Relaxed structures from a DFT study of these cases:
- an N vacancy with added 2 H near the interface of Al2O3 on GaN(0001)
- an N vacancy near the interface of Al2O3 on GaN(0001)

They can include metastable forms and reference structures, such as a clean host or a free molecule. Learned potentials proposed many of the starting structures, and made any amorphous part.

A periodic cell (Al52Ga75H6N74O79, charge -1), relaxed in r2SCAN:
286
Lattice="11.4785 0 0 -0.4415 11.47 0 -0.3313 -0.3754 23.6772" pbc="T T T"
N 7.871 5.493 0.035
N 0.801 10.075 0.041
N 8.749 2.45 0.106
N 2.533 3.997 0.069
N 10.961 4.778 0.12
N 6.55 0.164 0.23
N 0.339 1.675 0.178
N 4.757 6.264 0.163
N 1.692 7.055 0.248
N 6.974 8.55 0.151
N 3.914 9.355 0.193
N 10.057 7.827 0.296
N 9.164 10.883 0.285
Ga 5.169 1.475 0.668
Ga 2.163 2.18 0.686
Ga 7.366 3.733 0.675
Ga 4.326 4.462 0.737
Ga 10.485 3 0.772
Ga 1.233 5.236 0.801
Ga 9.586 5.997 0.812
Ga 6.564 6.745 0.776
Ga 3.484 7.563 0.831
Ga 5.678 9.82 0.835
Ga 2.553 10.617 0.75
Ga 10.976 11.326 0.807
Ga 8.31 0.727 0.857
Ga 0.356 8.343 0.853
Ga 8.695 9.077 0.895
N 2.118 2.172 2.642
N 5.195 1.431 2.651
N 10.514 2.961 2.716
N 7.413 3.721 2.666
N 4.334 4.484 2.683
N 1.24 5.243 2.731
N 6.541 6.782 2.729
N 2.547 10.606 2.707
N 10.964 11.357 2.745
N 8.299 0.685 2.78
N 9.623 6.007 2.756
N 3.434 7.548 2.764
N 0.371 8.305 2.787
N 8.734 9.081 2.814
N 5.657 9.845 2.765
Ga 3.441 0.922 3.338
Ga 5.655 3.205 3.323
Ga 2.573 3.949 3.32
Ga 6.516 0.178 3.372
Ga 0.364 1.687 3.36
Ga 8.741 2.48 3.38
Ga 10.961 4.739 3.402
Ga 7.849 5.491 3.367
Ga 4.77 6.265 3.358
Ga 1.679 6.998 3.448
Ga 10.071 7.792 3.41
Ga 6.966 8.56 3.418
Ga 3.875 9.343 3.38
Ga 0.806 10.092 3.418
Ga 9.188 10.875 3.41
N 2.608 3.907 5.225
N 6.529 0.174 5.317
N 3.442 0.905 5.29
N 0.352 1.681 5.314
N 8.751 2.462 5.333
N 5.674 3.204 5.273
N 10.949 4.737 5.337
N 7.846 5.511 5.312
N 4.762 6.288 5.303
N 3.874 9.345 5.322
N 1.664 6.96 5.401
N 10.073 7.8 5.357
N 6.974 8.583 5.356
N 0.791 10.079 5.359
N 9.189 10.873 5.354
Ga 5.194 1.441 5.945
Ga 4.337 4.481 5.893
Ga -0.079 -0.095 5.997
Ga 8.295 0.678 5.973
Ga 2.125 2.178 5.954
Ga 10.52 2.969 5.989
Ga 7.415 3.731 5.961
Ga 9.617 6.009 5.972
Ga 6.525 6.79 5.961
Ga 3.421 7.556 5.97
Ga 0.369 8.277 6.017
Ga 8.755 9.082 5.993
Ga 5.639 9.866 5.968
Ga 2.553 10.614 5.984
Ga 1.279 5.084 6.145
N 4.368 4.511 7.825
N 8.295 0.687 7.927
N 5.178 1.457 7.893
N 2.102 2.187 7.913
N 7.409 3.741 7.913
N 9.509 6.052 7.912
N 6.499 6.839 7.902
N 3.452 7.68 7.9
N 8.766 9.101 7.943
N 5.656 9.921 7.914
N 2.534 10.654 7.932
N -0.088 -0.069 7.95
N 10.507 2.989 7.956
N 0.353 8.348 7.969
Ga 2.499 4.09 8.33
Ga 5.622 3.24 8.504
Ga 4.71 6.32 8.478
Ga 6.971 8.628 8.524
Ga 3.89 9.422 8.549
Ga 6.515 0.232 8.572
Ga 3.422 0.959 8.581
Ga 0.349 1.705 8.613
Ga 8.731 2.468 8.556
Ga 10.81 4.804 8.615
Ga 7.779 5.546 8.561
H 0.477 5.924 8.643
Ga 10.07 7.786 8.601
Ga 0.783 10.126 8.617
Ga 9.19 10.892 8.588
H 2.365 5.721 8.718
Ga 1.723 7.198 8.745
N 5.591 3.274 10.443
N 2.528 3.996 10.423
N 4.74 6.352 10.411
N 6.459 0.287 10.532
N 3.377 0.951 10.54
N 8.708 2.469 10.496
N 7.776 5.553 10.532
N 6.966 8.686 10.461
N 3.848 9.415 10.495
N 9.193 10.904 10.539
N 0.307 1.652 10.613
N 10.815 4.745 10.615
N 10.052 7.77 10.564
N 0.778 10.059 10.586
N 1.681 7.126 10.732
Ga 4.3 4.582 11.021
Ga 1.191 5.261 10.981
Ga 2.084 2.255 11.137
Ga 7.356 3.739 11.052
Ga 6.472 6.885 11.075
Ga 3.487 7.635 11.136
Ga 8.751 9.124 11.101
Ga 5.62 9.954 11.08
Ga 8.258 0.69 11.192
Ga 5.097 1.557 11.195
Ga 10.447 2.937 11.16
Ga 2.519 10.64 11.204
Ga -0.091 -0.169 11.299
Ga 9.501 6.034 11.29
Ga 0.299 8.297 11.319
H 8.301 0.632 12.726
O 1.095 5.025 12.833
O 6.573 7.401 12.845
O 7.295 3.375 12.882
O 4.748 4.811 12.885
O 3.898 7.546 12.928
O 9.054 8.985 12.939
O 5.332 10.021 12.901
O 4.681 2.014 12.994
O 1.829 2.439 12.993
O 10.395 2.986 13.108
O -0.262 10.713 13.1
O 2.548 10.833 13.094
O 9.011 6.146 13.156
O 0.179 7.872 13.221
Al 5.596 3.368 13.746
Al 8.129 7.686 13.67
Al 0.542 3.564 13.769
Al 5.299 8.403 13.822
Al 8.723 2.915 13.89
Al 4.025 6.082 13.921
Al 0.828 6.378 13.928
Al 4.145 10.899 13.963
Al 10.553 9.213 14.088
Al 1.127 11.144 14.3
Al 2.943 2.389 14.398
O 8.652 1.347 14.766
O -0.295 5.259 14.845
O 2.418 6.217 14.757
Al 9.338 5.752 14.924
O 6.957 8.63 14.871
O 5.544 0.487 15.003
O 4.13 3.653 14.99
O 4.254 9.433 14.997
O 5.076 6.855 15.087
O 9.621 7.644 15.125
O 3.076 0.75 15.193
O 0.43 0.793 15.169
O 6.641 2.995 15.232
O 8.962 4.035 15.187
O 0.713 9.643 15.248
O 9.441 10.267 15.235
O 1.421 3.134 15.312
Al 10.157 0.525 15.366
Al 7.024 1.192 15.592
O 7.524 5.955 15.683
Al 7.959 9.651 15.952
Al 6.493 7.327 16.141
Al 7.454 4.232 16.296
Al 4.502 0.859 16.494
Al 2.424 6.512 16.501
Al 0.67 2.006 16.603
Al -0.149 5.105 16.639
O 7.244 11.1 16.562
Al 4.334 3.983 16.721
Al 4.074 9.174 16.683
O 10.351 1.484 16.825
O 0.746 6.549 16.908
O 2.597 8.23 16.856
Al 0.972 9.088 16.893
O 9.731 5.841 16.976
Al 9.607 7.626 17.034
O 7.961 8.293 17.106
O 6.151 1.455 17.211
O 3.821 2.384 17.279
O 5.915 4.531 17.38
O 3.22 5.233 17.418
O 5.33 8.069 17.366
O 10.76 8.914 17.445
O 0.052 3.589 17.49
O 3.983 10.775 17.468
O 8.508 3.826 17.776
Al 9.554 2.459 18.019
Al 7.142 0.374 18.079
O 1.522 1.401 18.109
O 1.556 9.858 18.476
O 8.501 1.186 18.75
Al 9.063 5.367 18.701
Al 3.306 2.325 18.967
O 9.695 7.235 19.02
Al 5.074 7.683 19.076
Al 10.272 9.311 19.128
Al 1.537 -0.014 19.199
Al 5.893 4.64 19.206
O 5.911 10.802 19.259
O -0.626 11.031 19.309
Al 0.32 3.48 19.368
O 2.146 3.682 19.354
O 10.714 4.969 19.438
Al 2.928 5.33 19.374
O 4.649 6.016 19.426
O 3.749 8.822 19.424
O 8.686 10.132 19.364
Al 4.095 10.662 19.367
O 10.568 2.211 19.486
O 1.676 6.649 19.467
O 3.397 0.608 19.603
Al 9.868 0.51 19.679
O 4.815 3.268 19.675
O 7.538 5.213 19.708
Al 1.946 8.454 19.654
Al -0.194 6.673 19.821
O 6.506 8.098 19.942
Al 7.117 9.691 19.869
O 0.12 8.509 20.085
O 1.583 -0.282 21.137
O 6.743 2.085 21.33
O 0.54 3.626 21.301
O 3.048 5.139 21.302
O 3.984 10.622 21.326
O 9.332 0.633 21.411
O 3.407 2.284 21.549
O 5.811 4.773 21.527
O 2.047 8.652 21.474
Al 5.248 2.935 21.557
O 8.969 3.856 21.576
O 10.788 6.315 21.559
O 7.245 9.763 21.639
Al 3.168 0.456 21.679
Al 7.609 5.132 21.657
O 8.029 6.922 21.728
O 4.836 7.645 21.739
O 10.029 9.262 21.74
Al 0.482 9.59 21.774
Al 8.353 2.133 21.901
Al 2.238 3.642 21.861
Al 10.614 4.515 21.921
Al 6.639 8.071 21.895
Al 4.482 5.898 21.983
Al 3.671 9.004 22.02
Al 8.77 10.48 22.146
Al 9.637 7.524 22.151
H -0.025 1.272 22.835
H 6.26 -0.246 22.887
H 1.358 6.714 22.905
N 3.102 0.498 23.642
N 5.273 2.856 23.634

A periodic cell (Al52Ga75H6N74O79, charge -1), relaxed in r2SCAN:
286
Lattice="11.4785 0 0 -0.4415 11.47 0 -0.3313 -0.3754 23.6772" pbc="T T T"
N 7.864 5.501 0.026
N 0.799 10.09 0.035
N 8.746 2.456 0.096
N 2.534 4.004 0.073
N 10.957 4.789 0.11
N 6.97 8.559 0.147
N 6.55 0.172 0.229
N 0.341 1.684 0.168
N 4.756 6.272 0.151
N 1.69 7.066 0.24
N 3.914 9.366 0.189
N 10.052 7.84 0.285
N 9.162 10.892 0.284
Ga 5.169 1.482 0.669
Ga 2.163 2.184 0.682
Ga 7.367 3.739 0.669
Ga 4.331 4.472 0.729
Ga 2.552 10.626 0.748
Ga 10.483 3.006 0.753
Ga 1.229 5.246 0.787
Ga 9.579 6.011 0.792
Ga 6.56 6.754 0.769
Ga 3.487 7.573 0.816
Ga 0.349 8.359 0.835
Ga 5.676 9.829 0.833
Ga 10.973 11.34 0.803
Ga 8.308 0.736 0.855
Ga 8.691 9.087 0.889
N 2.122 2.181 2.638
N 5.197 1.439 2.653
N 10.514 2.966 2.697
N 7.418 3.73 2.66
N 4.345 4.493 2.674
N 1.238 5.257 2.723
N 9.611 6.027 2.732
N 6.535 6.794 2.723
N 3.438 7.56 2.749
N 2.549 10.618 2.707
N 10.964 11.379 2.742
N 8.298 0.697 2.778
N 0.363 8.33 2.767
N 8.729 9.099 2.807
N 5.654 9.855 2.765
Ga 3.444 0.932 3.343
Ga 5.664 3.211 3.32
Ga 2.587 3.956 3.288
Ga 6.519 0.185 3.375
Ga 0.368 1.706 3.365
Ga 8.747 2.489 3.378
Ga 10.933 4.75 3.35
Ga 7.843 5.504 3.359
Ga 4.768 6.275 3.358
Ga 1.676 7.036 3.395
Ga 10.064 7.808 3.396
Ga 6.964 8.57 3.414
Ga 3.873 9.351 3.383
Ga 0.803 10.113 3.413
Ga 9.19 10.891 3.409
N 2.621 3.937 5.202
N 6.536 0.176 5.32
N 3.443 0.925 5.3
N 0.37 1.715 5.323
N 8.772 2.478 5.33
N 5.684 3.207 5.269
N 10.915 4.76 5.28
N 7.842 5.524 5.302
N 4.756 6.293 5.303
N 10.063 7.821 5.335
N 3.863 9.341 5.328
N 1.65 7.005 5.351
N 6.971 8.59 5.35
N 0.79 10.104 5.35
N 9.201 10.893 5.35
Ga 1.245 5.166 5.843
Ga 4.355 4.483 5.897
Ga -0.071 -0.065 6.007
Ga 8.306 0.696 5.975
Ga 5.205 1.445 5.95
Ga 2.139 2.215 5.971
Ga 10.536 3.001 6.016
Ga 7.432 3.742 5.955
Ga 9.604 6.039 5.97
Ga 6.522 6.798 5.964
Ga 3.41 7.55 5.989
Ga 0.344 8.313 6.014
Ga 8.749 9.105 5.985
Ga 5.632 9.865 5.97
Ga 2.551 10.625 5.985
H 1.326 4.584 7.311
N 4.458 4.473 7.824
N 8.316 0.715 7.924
N 5.2 1.444 7.896
N 2.149 2.216 7.942
N 7.466 3.747 7.9
N 9.508 6.095 7.9
N 6.49 6.835 7.902
N 3.338 7.568 7.918
N 0.308 8.383 7.949
N 8.741 9.14 7.93
N 5.615 9.889 7.913
N 2.534 10.642 7.93
N -0.065 -0.029 7.961
N 10.584 3.083 7.973
Ga 5.715 3.211 8.506
Ga 4.702 6.302 8.483
Ga 6.961 8.626 8.516
Ga 3.832 9.337 8.542
Ga 6.535 0.204 8.556
Ga 3.45 0.925 8.596
Ga 0.372 1.751 8.636
Ga 8.812 2.51 8.551
Ga 2.747 3.951 8.568
Ga 11.005 5.032 8.612
Ga 7.804 5.552 8.561
Ga 10.037 7.828 8.586
Ga 0.786 10.119 8.622
Ga 9.205 10.918 8.583
H 2.367 5.497 8.665
Ga 1.458 6.934 8.684
N 5.645 3.257 10.438
N 4.757 6.32 10.416
N 6.495 0.253 10.504
N 8.744 2.462 10.491
N 7.796 5.55 10.53
N 6.979 8.674 10.451
N 3.85 9.377 10.489
N 9.216 10.903 10.533
N 3.411 0.92 10.553
N 0.349 1.656 10.643
N 2.61 3.932 10.559
N 10.839 4.76 10.646
N 10.052 7.776 10.554
N 0.794 10.04 10.593
N 1.675 7.06 10.689
Ga 1.217 5.212 11.01
Ga 7.402 3.733 11.061
Ga 4.378 4.556 11.084
Ga 6.487 6.878 11.066
Ga 3.469 7.591 11.099
Ga 8.761 9.127 11.094
Ga 5.625 9.93 11.056
Ga 8.282 0.684 11.179
Ga 5.159 1.524 11.171
Ga 2.13 2.195 11.239
Ga 10.473 2.95 11.155
Ga 2.538 10.611 11.213
Ga -0.072 -0.177 11.3
Ga 9.518 6.036 11.292
Ga 0.317 8.262 11.289
H 8.307 0.632 12.715
O 6.57 7.403 12.836
O 7.324 3.383 12.892
O 4.778 4.784 12.933
O 1.13 5.004 12.865
O 3.887 7.517 12.905
O 9.059 8.988 12.935
O 5.339 10.008 12.881
O 4.821 1.928 12.952
O 1.828 2.416 13.088
O 10.398 2.979 13.117
O -0.257 10.722 13.106
O 2.557 10.855 13.108
O 9.002 6.153 13.157
O 0.194 7.868 13.209
Al 5.607 3.315 13.747
Al 8.125 7.693 13.66
Al 0.509 3.576 13.796
Al 5.287 8.39 13.805
Al 8.733 2.909 13.895
Al 4.021 6.075 13.926
Al 0.834 6.376 13.928
Al 4.174 10.904 13.933
Al 10.56 9.213 14.078
Al 1.126 11.165 14.306
Al 2.824 2.416 14.569
O 8.64 1.342 14.773
O -0.308 5.26 14.833
O 2.418 6.215 14.775
Al 9.325 5.753 14.918
O 6.957 8.627 14.867
O 5.52 0.474 15.029
O 4.108 3.605 15.009
O 4.245 9.429 14.975
O 5.075 6.859 15.078
O 9.632 7.639 15.125
O 0.404 0.807 15.176
O 6.634 2.988 15.246
O 8.97 4.027 15.199
O 9.437 10.254 15.234
O 3.023 0.767 15.258
O 0.715 9.664 15.252
Al 10.134 0.51 15.371
O 1.339 3.172 15.393
Al 7.009 1.185 15.602
O 7.52 5.947 15.681
Al 7.953 9.646 15.954
Al 6.491 7.324 16.133
Al 7.458 4.227 16.303
Al 4.484 0.846 16.51
Al 2.408 6.492 16.521
Al 0.609 1.971 16.645
Al -0.174 5.051 16.626
O 7.241 11.099 16.568
Al 4.349 3.971 16.734
Al 4.059 9.16 16.661
O 10.316 1.418 16.864
O 2.569 8.222 16.857
Al 0.98 9.141 16.9
O 9.724 5.834 16.981
O 0.75 6.45 16.96
Al 9.616 7.62 17.024
O 7.965 8.284 17.103
O 6.134 1.446 17.222
O 3.809 2.38 17.295
O 5.921 4.529 17.387
O 3.242 5.227 17.427
O 5.319 8.064 17.357
O 10.778 8.901 17.447
O -0.059 3.541 17.52
O 3.968 10.754 17.465
O 8.498 3.822 17.788
Al 9.567 2.468 18.034
Al 7.142 0.378 18.087
O 1.494 1.4 18.128
O 1.561 9.874 18.488
Al 9.06 5.368 18.702
O 8.487 1.2 18.769
Al 3.304 2.333 18.984
O 9.699 7.239 19.021
Al 5.07 7.685 19.07
Al 10.264 9.298 19.129
Al 1.525 -0.01 19.219
Al 5.893 4.647 19.213
O 2.127 3.687 19.342
O 8.676 10.129 19.349
O 5.902 10.8 19.256
O -0.634 11.018 19.321
Al 0.304 3.469 19.392
Al 2.927 5.327 19.372
O 4.649 6.021 19.438
O 3.745 8.819 19.429
Al 4.086 10.659 19.358
O 10.56 2.196 19.52
O 10.702 4.963 19.467
O 1.682 6.651 19.479
O 3.394 0.612 19.602
Al 9.856 0.501 19.677
O 4.806 3.28 19.678
O 7.537 5.222 19.71
Al 1.945 8.455 19.657
Al -0.188 6.672 19.815
O 6.501 8.098 19.937
Al 7.11 9.693 19.864
O 0.122 8.51 20.085
O 1.58 -0.27 21.143
O 6.736 2.088 21.326
O 0.539 3.625 21.311
O 3.046 5.136 21.3
O 3.981 10.628 21.323
O 9.321 0.629 21.411
O 3.401 2.289 21.544
O 5.809 4.775 21.523
O 2.044 8.663 21.477
Al 5.245 2.941 21.557
O 8.962 3.861 21.574
O 10.793 6.327 21.559
O 7.241 9.765 21.634
Al 3.169 0.461 21.677
Al 7.606 5.138 21.652
O 8.026 6.929 21.724
O 4.834 7.652 21.739
O 10.025 9.27 21.732
Al 0.478 9.599 21.768
Al 8.349 2.135 21.888
Al 2.236 3.646 21.867
Al 10.609 4.526 21.906
Al 6.636 8.075 21.891
Al 4.481 5.904 21.968
Al 3.67 9.012 22.015
Al 9.635 7.533 22.139
Al 8.764 10.482 22.146
H -0.017 1.277 22.824
H 6.258 -0.237 22.885
H 1.355 6.725 22.898
N 3.104 0.506 23.641
N 5.272 2.861 23.631

A periodic cell (Al52Ga75H6N74O79, charge +3), relaxed in r2SCAN:
286
Lattice="11.4785 0 0 -0.4415 11.47 0 -0.3313 -0.3754 23.6772" pbc="T T T"
N 7.852 5.502 0.037
N 0.789 10.091 0.032
N 8.731 2.459 0.099
N 2.521 4.011 0.107
N 10.948 4.795 0.135
N 6.96 8.559 0.149
N 6.537 0.175 0.221
N 0.335 1.688 0.183
N 4.748 6.267 0.165
N 3.904 9.372 0.176
N 1.676 7.061 0.275
N 10.035 7.84 0.29
N 9.149 10.893 0.282
Ga 5.161 1.482 0.646
Ga 7.355 3.741 0.648
Ga 2.156 2.186 0.673
Ga 10.463 3.004 0.727
Ga 4.321 4.474 0.726
Ga 6.556 6.759 0.75
Ga 2.54 10.624 0.719
Ga 8.295 0.735 0.831
Ga 1.214 5.244 0.795
Ga 9.559 6.018 0.775
Ga 3.488 7.585 0.78
Ga 0.326 8.371 0.807
Ga 5.667 9.833 0.805
Ga 10.959 11.334 0.774
Ga 8.676 9.092 0.87
N 5.188 1.44 2.651
N 2.108 2.192 2.685
N 10.491 2.961 2.695
N 7.405 3.735 2.667
N 4.319 4.497 2.732
N 9.596 6.031 2.741
N 6.534 6.797 2.721
N 3.448 7.58 2.731
N 2.536 10.617 2.698
N 10.948 11.374 2.727
N 8.286 0.693 2.77
N 1.227 5.265 2.824
N 0.34 8.348 2.756
N 8.722 9.096 2.803
N 5.65 9.861 2.754
Ga 6.511 0.185 3.348
Ga 3.449 0.916 3.305
Ga 0.33 1.688 3.319
Ga 8.717 2.478 3.348
Ga 5.664 3.2 3.294
Ga 2.579 3.948 3.256
Ga 10.872 4.733 3.305
Ga 7.827 5.504 3.341
Ga 4.774 6.302 3.315
Ga 1.689 7.117 3.313
Ga 3.878 9.373 3.348
Ga 10.049 7.814 3.37
Ga 6.958 8.578 3.386
Ga 0.791 10.127 3.385
Ga 9.174 10.886 3.378
N 6.518 0.185 5.308
N 3.441 0.912 5.276
N 0.315 1.679 5.289
N 8.746 2.466 5.321
N 5.673 3.207 5.266
N 10.902 4.736 5.314
N 7.846 5.519 5.31
N 4.775 6.327 5.279
N 1.677 7.087 5.312
N 10.065 7.805 5.337
N 6.973 8.598 5.339
N 3.871 9.357 5.315
N 0.783 10.11 5.345
N 9.181 10.877 5.338
N 2.556 3.974 5.492
Ga 1.192 5.296 5.457
Ga 4.45 4.542 5.835
Ga 8.286 0.674 5.946
Ga 5.194 1.442 5.937
Ga 2.069 2.068 5.891
Ga 7.427 3.734 5.942
Ga 9.594 6.038 5.948
Ga 6.548 6.819 5.938
Ga 3.453 7.582 5.931
Ga 5.642 9.876 5.943
Ga 10.499 2.945 5.964
Ga 0.33 8.337 5.969
Ga 8.744 9.096 5.966
Ga 2.55 10.612 5.966
Ga 10.929 11.371 5.986
Ga 2.545 4.014 7.707
N 4.342 4.549 7.812
N -0.079 -0.079 7.95
N 8.29 0.659 7.904
N 5.164 1.463 7.887
N 2.067 2.201 7.889
N 10.52 2.947 7.936
N 7.41 3.744 7.899
N 9.607 6.03 7.911
N 6.532 6.828 7.888
N 3.434 7.582 7.89
N 0.341 8.305 7.934
N 8.775 9.086 7.922
N 5.638 9.888 7.894
N 2.528 10.646 7.923
H 1.388 5.187 8.022
Ga 5.628 3.232 8.51
Ga 4.775 6.317 8.512
Ga 6.983 8.631 8.524
Ga 3.89 9.41 8.548
Ga 6.507 0.206 8.554
Ga 3.426 0.951 8.598
Ga 8.697 2.417 8.55
Ga 7.793 5.539 8.569
Ga 10.056 7.798 8.617
Ga 0.783 10.126 8.628
Ga 9.189 10.876 8.59
Ga 0.345 1.671 8.671
Ga 10.587 4.655 8.715
Ga 1.75 7.322 8.69
H 2.806 3.735 9.751
N 5.636 3.265 10.421
N 4.791 6.32 10.423
N 6.991 8.674 10.449
N 6.487 0.252 10.493
N 3.396 0.928 10.541
N 8.75 2.449 10.477
N 7.821 5.535 10.523
N 3.854 9.37 10.478
N 9.219 10.885 10.529
N 10.871 4.729 10.579
N 1.704 7.021 10.568
N 10.073 7.749 10.555
N 0.804 10.008 10.58
N 0.359 1.63 10.652
N 2.636 3.948 10.729
Ga 1.215 5.215 11.032
Ga 7.403 3.715 11.067
Ga 6.526 6.886 11.097
Ga 3.525 7.593 11.128
Ga 8.767 9.116 11.121
Ga 5.638 9.93 11.082
Ga 8.275 0.661 11.193
Ga 5.159 1.523 11.174
Ga 10.471 2.884 11.21
Ga 4.458 4.575 11.156
Ga 2.543 10.605 11.227
Ga 2.125 2.136 11.336
Ga 9.515 6.046 11.335
Ga 0.321 8.25 11.307
Ga -0.518 11.254 11.327
H 8.306 0.602 12.722
O 1.085 5.038 12.843
O 6.595 7.409 12.847
O 4.798 1.955 12.919
O 7.317 3.363 12.872
O 3.885 7.509 12.91
O 9.087 8.96 12.932
O 5.323 10.01 12.882
O 4.826 4.805 12.962
O 1.802 2.443 13.124
O 10.378 3.013 13.102
O -0.245 10.71 13.103
O 2.551 10.852 13.089
O 9.03 6.132 13.154
O 0.238 7.849 13.171
Al 8.146 7.687 13.707
Al 5.602 3.297 13.776
Al 0.477 3.616 13.849
Al 5.306 8.406 13.842
Al 8.697 2.908 13.927
Al 4.045 6.078 13.959
Al 0.845 6.383 13.975
Al 4.156 10.915 13.957
Al 10.567 9.212 14.116
Al 1.129 11.154 14.336
Al 2.802 2.412 14.619
O 8.649 1.324 14.754
O -0.286 5.221 14.834
O 2.439 6.188 14.774
O 6.968 8.642 14.87
O 5.528 0.5 15.012
O 4.114 3.596 15.004
Al 9.338 5.742 14.952
O 4.249 9.441 14.984
O 5.093 6.887 15.081
O 9.652 7.633 15.107
O 3.036 0.733 15.227
O 0.409 0.795 15.202
O 6.673 2.984 15.225
O 8.982 4.023 15.209
O 0.701 9.626 15.236
O 9.435 10.254 15.234
Al 10.135 0.51 15.398
O 1.333 3.171 15.415
Al 7.025 1.173 15.611
O 7.531 5.957 15.653
Al 7.955 9.658 15.974
Al 6.509 7.334 16.157
Al 7.458 4.236 16.308
Al 4.503 0.847 16.516
Al 2.424 6.505 16.526
O 7.248 11.113 16.582
Al 0.596 1.985 16.679
Al 4.337 3.973 16.74
Al -0.152 5.07 16.651
Al 4.07 9.173 16.677
O 10.306 1.455 16.867
O 0.737 6.525 16.868
O 2.589 8.229 16.852
Al 0.973 9.103 16.9
O 9.734 5.832 16.964
Al 9.622 7.617 17.046
O 7.969 8.276 17.096
O 6.137 1.461 17.216
O 3.79 2.374 17.266
O 5.914 4.541 17.367
O 3.217 5.218 17.427
O 5.326 8.07 17.366
O 10.762 8.915 17.442
O -0.028 3.57 17.543
O 3.973 10.767 17.473
O 8.491 3.839 17.79
Al 7.13 0.393 18.104
O 1.51 1.414 18.144
Al 9.54 2.477 18.056
O 1.551 9.865 18.48
Al 9.05 5.373 18.714
O 8.476 1.21 18.788
Al 3.254 2.321 18.95
O 9.692 7.223 19.009
Al 5.063 7.687 19.078
Al 10.266 9.327 19.121
Al 1.524 -0.016 19.22
Al 5.876 4.646 19.198
O 5.896 10.808 19.265
O -0.637 11.038 19.312
Al 0.294 3.477 19.414
O 2.115 3.687 19.373
Al 2.913 5.327 19.384
O 4.633 6.02 19.44
O 3.74 8.824 19.447
O 8.674 10.136 19.364
Al 4.085 10.667 19.371
O 10.55 2.207 19.526
O 10.687 4.965 19.495
O 1.658 6.651 19.452
O 3.384 0.617 19.617
Al 9.852 0.511 19.688
O 4.78 3.281 19.659
O 7.517 5.219 19.712
Al 1.935 8.454 19.653
Al -0.202 6.679 19.831
O 6.496 8.101 19.943
Al 7.103 9.698 19.868
O 0.104 8.517 20.085
O 1.571 -0.274 21.147
O 6.714 2.087 21.343
O 0.525 3.62 21.341
O 3.023 5.151 21.319
O 3.974 10.636 21.335
O 9.317 0.637 21.422
Al 5.222 2.943 21.523
O 5.792 4.767 21.535
O 2.029 8.649 21.478
O 3.399 2.298 21.579
O 8.95 3.866 21.591
Al 7.589 5.135 21.634
O 10.791 6.337 21.58
O 7.229 9.766 21.642
Al 3.159 0.467 21.663
O 8.015 6.921 21.732
O 10.018 9.271 21.747
O 4.827 7.646 21.751
Al 0.466 9.594 21.752
Al 8.335 2.136 21.878
Al 2.226 3.651 21.867
Al 10.596 4.534 21.903
Al 6.627 8.074 21.877
Al 4.473 5.902 21.965
Al 3.66 9.01 21.989
Al 9.619 7.538 22.134
Al 8.753 10.483 22.134
H -0.011 1.287 22.838
H 6.244 -0.233 22.876
H 1.329 6.692 22.929
N 3.088 0.513 23.655
N 5.259 2.867 23.661
